Calculated properties

| Crystal | Space group | System | Theory | Remark | ΔH_f [eV atom⁻¹] |
|---|---|---|---|---|---|
| In4AlPAs4 | Imm2 | - | LAK | doubtful: it includes the strain energy of another functional's geometry | -0.46 |
| InSbSeSTe | - | 2D sheet | DFT-r2SCAN | doubtful: it includes the strain energy of another functional's geometry | -0.40 |